Calculations on an S atom (in SH; bonded to H, and to Al of the surface; accepting an H bond from O) of reacted H2S (split into SH (on Al) and H (on O)) on clean α-Al2O3(1-102) (coverage 0.82 per nm²) with PBEsol ΔSCF on r2SCAN+rVV10 geometries (remark: its lab check passed, but had no case like this; other products may be lower) yield a core-level S 2p3/2 binding energy (from the vacuum level of the adsorbate-free surface, calibrated to one measured line) of 167.12 eV.